compound; space group; functional; remark; ΔEf [eV atom⁻¹]
Rb2Sb2STe3; P1, No. 1; r2SCAN+D3(BJ); doubtful: it includes the strain energy of another functional's geometry; -0.65
Hf-Ti-Ga compound HfTi2Ga; P4/mmm, No. 123; optB88-vdW; -; -0.27